Cr₂Na₂AsS₆ (space group C2/m) was studied in r²SCAN, where its magnetisation equals 0.27 T. Within r2SCAN+U, CsPu(PO4)2 (space group P-3) is found to have a magnetisation of 0.17 T. ScTi2Fe3 (space group P4/mmm) was studied in r²SCAN, where its magnetisation equals 0.37 T and its spin polarisation at Fermi level equals -50 %. Within r2SCAN+rVV10, PuInSrCl₆ (space group P-31c) is found to have a magnetisation of 0.20 T. Within r²SCAN, Sc5NCl8 (space group C2/m) is found to have a magnetisation of 0.009 T and a spin polarisation at Fermi level of 20 %. Within r2SCAN+U, UAg₃Br₂F₆ (space group C2/m) is found to have a magnetisation of 0.048 T. Within r2SCAN+rVV10, C₁₈H₁₆CoN₆O₂S₂ (space group P-1) is found to have a magnetisation of 0.076 T. Within r²SCAN, ScMgIn (space group P63/mmc) is found to have a magnetisation of 0.017 T and a spin polarisation at Fermi level of -20 %. Cr₂FePbF₈ (space group P-1) was studied in r2SCAN+U, where its magnetisation equals 0.28 T. Cu₂CoZr₃ (space group Cmmm) was studied in r²SCAN, where its magnetisation equals 0.041 T and its spin polarisation at Fermi level equals -24 %. Zn₂Ru₄HfGe (space group P4/mmm) was studied in r²SCAN, where its magnetisation equals 0.11 T and its spin polarisation at Fermi level equals -29 %. Ni₃Na₂O₆ (space group P-1) was studied in r2SCAN+U, where its magnetisation equals 0.20 T and its spin polarisation at Fermi level equals 100 %. V₄CuSe₈ (space group F-43m) was studied in r²SCAN, where its magnetisation equals 0.26 T and its spin polarisation at Fermi level equals 51 %. Within r2SCAN+U+rVV10, AuMnRbCl₆ (space group C2) is found to have a magnetisation of 0.22 T. K3LiAuO4 (space group C2/c) was studied in r²SCAN, where its magnetisation equals 0.079 T and its spin polarisation at Fermi level equals -100 %. Within r²SCAN, Ni₉S₁₀ (space group P-1) is found to have a magnetisation of 0.022 T and a spin polarisation at Fermi level of 39 %.